First-principles data

With DFT-r2SCAN, we obtain for an O atom (bonded to 1 In and 3 Zn; 2.77 Å from the defect) at an O vacancy (charge 0; the missing O was bonded to 2 Ga and 3 Zn; nearest metals Zn at 1.7 Å, Ga at 1.7 Å, Ga at 2.3 Å, Zn at 2.4 Å and Zn at 2.5 Å) in amorphous InGaZnO₄ with a low mass density of 5.53 g cm⁻³ (remark: not checked against measurements; a learned potential made the glass; with the core hole its sign may differ) an initial-state O 1s core-level binding energy shift relative to the O average in the defect-free film of 0.16 eV and an initial-state ΔBE(O 1s) vs. the same atom without the defect of 0.29 eV.